Simulation summary

With HSE06, we obtain for tetragonal FeNiCu2 [I-4m2] a density of states within about 0.2 eV of the Fermi level of 0.183 states/eV per atom, a spin polarisation near the Fermi level of 24.16 % and a largest spin moment on one atom of 3.521 μB.
With r²SCAN, we obtain for trigonal Zr3SSeTe4 [P3m1] (+1% isotropic strain within the (0001) plane) a density of states within about 0.2 eV of the Fermi level of 0.131 states/eV per atom.
Calculations on tetragonal MgFePt2 [P4/mmm] with r2SCAN+SOC yield a density of states within about 0.2 eV of the Fermi level of 0.496 states/eV per atom, a largest spin moment on one atom of 3.340 μB and a largest orbital moment on one atom, in size of 0.060 μB.
With HSE06, we obtain for trigonal BaSrPt2Ga2 [P-3m1] a density of states within about 0.2 eV of the Fermi level of 0.535 states/eV per atom.
With MS2, we obtain for trigonal CaMgZn2Al2 [P-3m1] a density of states within about 0.2 eV of the Fermi level of 0.371 states/eV per atom.
Calculations on tetragonal SrAu2Si2 [I4/mmm] (fixed SrCu2Si2 cell) with PBEsol yield a density of states within about 0.2 eV of the Fermi level of 0.251 states/eV per atom, a Drude plasma energy (mean over directions) of 5.803 eV, a Drude plasma energy (in the basal plane) of 5.555 eV, a Drude plasma energy (along c) of 6.270 eV, a resistivity times mean free path, ρλ (mean over directions) of 14.00 10⁻¹⁶ Ω m² and a resistivity times mean free path, ρλ (in the basal plane) of 15.62 10⁻¹⁶ Ω m².
Calculations on rhombohedral BaCuZnAl [R3m] with r²SCAN yield a density of states within about 0.2 eV of the Fermi level of 0.566 states/eV per atom, a mean Fermi velocity of 4.749 10⁵ m/s, a Drude plasma energy (mean over directions) of 4.537 eV, a Drude plasma energy (in the basal plane) of 5.089 eV, a Drude plasma energy (along c) of 3.157 eV and a resistivity times mean free path, ρλ (mean over directions) of 16.65 10⁻¹⁶ Ω m².
Calculations on tetragonal PdNiGe [P4/nmm] (+1% [001] uniaxial strain) with LDA yield a density of states within about 0.2 eV of the Fermi level of 0.164 states/eV per atom, an energy relative to the unstrained cell of 0.918 meV/atom and a uniaxial stress, positive in tension of 2.230 GPa.
Calculations on Mo2IrNiCu2Al2 [P-4m2] with BLYP yield a density of states within about 0.2 eV of the Fermi level of 0.942 states/eV per atom.
With HSE06, we obtain for tetragonal CaAg5Mg [I-4m2] a density of states within about 0.2 eV of the Fermi level of 0.335 states/eV per atom.
Calculations on Sr2Au3Ga [Pmm2] with r2SCAN+rVV10 yield a density of states within about 0.2 eV of the Fermi level of 0.573 states/eV per atom.
With LDA, we obtain for tetragonal Ti3Mn2Fe [P4/mmm] a density of states within about 0.2 eV of the Fermi level of 0.904 states/eV per atom and a largest spin moment on one atom of 0.000 μB.
Calculations on Sn3CSi [R3m] with PBEsol yield a density of states within about 0.2 eV of the Fermi level of 0.235 states/eV per atom.
Calculations on tetragonal CrNi2Ag [P4/mmm] (P = 2.5 GPa) with r²SCAN yield a density of states within about 0.2 eV of the Fermi level of 0.836 states/eV per atom and a mean Fermi velocity of 3.413 10⁵ m/s.
Calculations on orthorhombic CdY3N [Pmmm] with r²SCAN yield a density of states within about 0.2 eV of the Fermi level of 0.625 states/eV per atom, a Drude plasma energy (mean over directions) of 2.897 eV and a resistivity times mean free path, ρλ (mean over directions) of 23.93 10⁻¹⁶ Ω m².
With r²SCAN, we obtain for cubic SrAg4In [F-43m] (fixed SrPt4In cell) a density of states within about 0.2 eV of the Fermi level of 0.407 states/eV per atom, a Drude plasma energy (mean over directions) of 5.038 eV and a resistivity times mean free path, ρλ (mean over directions) of 13.25 10⁻¹⁶ Ω m².
Calculations on cubic WRu2Zn [Fm-3m] (P = 7.5 GPa) with r²SCAN yield a density of states within about 0.2 eV of the Fermi level of 0.118 states/eV per atom.
With r²SCAN, we obtain for cubic Hf3TaN [Pm-3m] a density of states within about 0.2 eV of the Fermi level of 0.516 states/eV per atom.
With optB88-vdW, we obtain for tetragonal CaHf2Pt3 [P4/mmm] a density of states within about 0.2 eV of the Fermi level of 0.595 states/eV per atom.
With TM, we obtain for orthorhombic MoRu [Pmmn] a density of states within about 0.2 eV of the Fermi level of 0.960 states/eV per atom and a mean Fermi velocity of 4.105 10⁵ m/s.
Calculations on hexagonal Ta4GeC2P [P-6m2] with HSE06 yield a density of states within about 0.2 eV of the Fermi level of 0.190 states/eV per atom.
Calculations on tetragonal Nb7Pt [P4/mmm] with rev-vdW-DF2 (remark: doubtful: the average over energy may be far from the value at the Fermi level itself, and can even change the other way) yield a density of states within about 0.2 eV of the Fermi level of 0.780 states/eV per atom.
With WC, we obtain for trigonal SrCaAu2Ga2 [P-3m1] a density of states within about 0.2 eV of the Fermi level of 0.535 states/eV per atom.
Calculations on tetragonal MnOsAl [P4/nmm] (+2% [100] uniaxial strain) with optB88-vdW yield a density of states within about 0.2 eV of the Fermi level of 0.891 states/eV per atom.